r²SCAN+rVV10 gives Ge(100)-(2×1), with one H on each dimer atom, after replacing 0.8 H per nm² by Cl (1.28 nm² cell) (remark: from a provisional projection) a mean Cl-Ge ICOHP (added Cl bonded to 1 Ge) of -6.02 eV and a mean Cl-Ge bond order ICOBI (added Cl bonded to 1 Ge) of 0.85.